First-principles data

formula  space group  system  method  remark  shortest interatomic distance d_min [Å]
monoclinic AgCu9  C2/m, No. 12  -  r2SCAN  -  2.493
monoclinic Hf2PtAu  P2_1/m, No. 11  -  r2SCAN  -  2.741
monoclinic TaV5C6  C2/m, No. 12  -  r2SCAN  -  2.044
tetragonal V5Se4  I4/m, No. 87  (101) slab, d_slab = 9.2 Å  r2SCAN  -  2.342
monoclinic La3Ag2Ga4  C2/m, No. 12  -  r2SCAN  -  2.638
monoclinic V8Mo4Cr  C2/m, No. 12  -  r2SCAN  -  2.525
W5Mo7  C2/m  -  r2SCAN  -  2.731
monoclinic YSc5S6  C2/m, No. 12  -  r2SCAN  -  2.571
monoclinic ordered In0.25Al0.75As0.75Sb0.25  Cm, No. 8  -  HSE06  -  2.450
monoclinic Rb2TcCl2I4  C2/m, No. 12  -  r2SCAN  -  2.341
monoclinic Co3In2O8  C2/m, No. 12  -  r2SCAN  -  1.849
monoclinic ferrous tantalate  C2/m, No. 12  -  r2SCAN  -  1.803
monoclinic Zr2TiRuN4  P2_1/m, No. 11  -  r2SCAN  -  2.067
tetragonal Fr2RbNbTe4  I-42m, No. 121  (100) slab, d_slab = 9.2 Å  HSE06  -  2.588
RbSbO2  C2/c  -  HSE06  -  1.961
La2Ni  C2/m  -  PBEsol  -  2.535
monoclinic Zr3Co2Ga4  C2/m, No. 12  -  r2SCAN  -  2.335
InAl2Sb3  C2  -  HSE06  -  2.665
monoclinic PbSnSTe  Cm, No. 8  -  HSE06  -  2.612
Ni3Cu4  C2/m  -  r2SCAN  -  2.362
tetragonal Cr2TeO6  P4_2/mnm, No. 136  (001) slab, d_slab = 18.3 Å  HSE06  doubtful: the cell's symmetry or starting geometry may have kept it from a lower structure  1.578
CsAu2F7  C2/c  -  HSE06  -  1.887
monoclinic NiCu4Al2  Cm, No. 8  -  r2SCAN  -  2.473
Ca2Mg3Au2Ga  Cm  -  r2SCAN  -  2.714